Simulation summary

gas-phase reaction cyclo[C(CH2CH3)(SiH3)CHCHCHCH] → cyclo[C(CHCH3)CHCHCHCH] + SiH4 by ωB97M-V//PBE0-D3(BJ) (remark: not checked against measurements) -> reaction enthalpy at 298 K 103.4 kJ/mol
Pca2₁ Hf0.5Zr0.5O2 with 6.25% Sn on the cation sites, (001) film at -2% biaxial strain, one quasi-random Hf15Zr15Sn2O64 cell by r²SCAN+rVV10 (remark: not checked against measurements) -> mean static permittivity (at fixed strain) 21.0, static permittivity normal to the film (at fixed strain) 22.9, mean optical permittivity 4.89, static permittivity along the long axis a (at fixed strain) 18.5, static permittivity along b (at fixed strain) 21.8, static permittivity along the polar axis c (at fixed strain) 22.9
NiAl (space group Pm-3m), Zr on Al's site by LAK + defect scattering theory (remark: not checked against measurements) -> residual resistivity in the dilute limit 7.73 μΩ cm per at.%
Au5 cluster on Cu(111), lowest form found, unreacted with the surface by RPBE (remark: the same calculation in r2SCAN+rVV10 missed its lab check; a larger cell may hold a lower, longer shape) -> binding energy per atom against isolated adatoms (positive if bound) 0.00 eV, energy to detach one atom as an isolated adatom 0.00 eV, energy per atom relative to the bulk metal 0.00 eV, binding energy per atom against free atoms (positive if bound) 2.46 eV, energy to split into adsorbed clusters of 3 and 2 atoms -0.01 eV
auricupride (Cu3Au) by r²SCAN + Boltzmann transport with electron-phonon scattering (remark: this method missed its lab check on Hall coefficients for a constant mean free path) -> ordinary weak-field Hall coefficient at 295 K (negative if electron-like) 0.548 ×10⁻¹⁰ m³/C, phonon-limited Hall mobility at 295 K 18 cm²/(V s)
a-Al2O3 with an OH site density of 7.2 sites/nm², reaction MoCl5 → MoCl4* + Cl* at a full inhibitor layer of 1,3-diisopropylimidazol-2-ylidene (bound by IiPr → IiPr*; 0.9 per nm²), 1.11 nm² cell, gas at 10 Pa by transition-state theory on optB88-vdW//r²SCAN+rVV10 (remark: not checked against measurements; from a constrained structure, not a true saddle; one patch of a glass that a learned potential made; the slab has a lower form; with estimated vibrations) -> log10 of the rate constant of the reaction from the adsorbed state in s⁻¹ (400 °C) 3.8
perovskite BaTiO3 with 1 Ge for Ti in 8 formula units, stress-free, space group R3m, pseudocubic axes a ≤ b ≤ c, single domain at 0 K and fixed strain by PBEsol (remark: the same calculation in r2SCAN+rVV10 missed its lab check; the cell is polar, so this may be a frozen ferroelectric's response) -> mean static permittivity 74.3, static permittivity along a 74.3, static permittivity along b 74.3, static permittivity along c 74.3
isolated neutral Ar–Br diatomic system, lowest electronic state found, spin-unrestricted by scalar-relativistic r²SCAN -> net number of unpaired spins (0.5 Å apart) 3, net number of unpaired spins (0.6 Å apart) 3, net number of unpaired spins (0.7 Å apart) 3, net number of unpaired spins (0.8 Å apart) 1, net number of unpaired spins (0.9 Å apart) 1, net number of unpaired spins (1 Å apart) 1
elementary step SiHOC(CF3)(CHC(CF3)(O))* → SiH* + hfac* over Ru(0001), hfac: hexafluoroacetylacetonate by RPBE//rev-vdW-DF2 -> activation barrier from the adsorbed reactant 0.35 eV
reaction SnF3(OH)(g) + e⁻ → SnF2(OH)(g) + F⁻(g) by CCSD(T)//ωB97X-D3(BJ) (remark: not checked against measurements) -> thermochemical threshold energy at 0 K 1.41 eV
tetragonal rutile tin dioxide, Sn-site Al (Al_Sn), charge -1, no free-carrier scattering, 1e20 defects/cm³, averaged over directions by HSE06 (partly with r²SCAN force constants) + T-matrix and Boltzmann transport (remark: the same calculation in r2SCAN missed its lab check on dopants that give free carriers; the defect's scattering is probably a little low) -> lattice thermal conductivity at 200 K 60.8 W/(m K), lattice thermal conductivity at 400 K 29.1 W/(m K), lattice thermal conductivity at 600 K 19.2 W/(m K)
bare Co(0001), reaction SiMe3(NMe2) → SiMe3* + NMe2* (SiMe3(NMe2) = (dimethylamino)trimethylsilane), 0.84 nm² cell by rev-vdW-DF2//r²SCAN+rVV10 (remark: not checked against measurements) -> reaction energy (from the separated reactants to the adsorbed products) -0.98 eV